Computed values

Calculations on ZrPtPd2 (space group P4/mmm, No. 123) with PET-OMAD-S (machine-learned potential) yield an elastic tensor component C44 of 105.1 GPa, a Poisson's ratio (Hill) of 0.293, an isotropic aggregate V_P of 4.880 km/s, a polycrystalline shear wave velocity of 2.640 km/s and a Debye temperature derived from elastic moduli of 350.2 K.
Calculations on SrCd2Ag3 (space group P6/mmm, No. 191) with MACE-MPA-0 (machine-learned potential) yield an elastic tensor component C44 of 22.05 GPa, a Poisson's ratio (Hill) of 0.296, an isotropic aggregate V_P of 3.234 km/s, a polycrystalline shear wave velocity of 1.741 km/s and a Debye temperature derived from elastic moduli of 201.0 K.